First-principles data

When the recoil ejection of OSiF3 from the surface of α-cristobalite SiO2(101) with 4.9 F per nm², then modified (O replaced by 2 F: 3.7 per nm²) (kick along the outward normal to the group OSiF3 as a whole, which has 1 O-Si bond to the surface and whose O lies 2.54 Å below the highest atom, 1.63 nm² cell at 0 K) is calculated with r²SCAN molecular dynamics (remark: not checked against measurements), the kinetic energy left in the outward centre-of-mass motion of OSiF$_3$ once free of the surface, estimated for a recoil of 13.1 eV is 0.44 eV, the kinetic energy left in the outward centre-of-mass motion of OSiF$_3$ once free of the surface, estimated for a recoil of 13.81 eV is 1.98 eV and the kinetic energy left in the outward centre-of-mass motion of OSiF$_3$ once free of the surface, estimated for a recoil of 14.57 eV is 2.89 eV.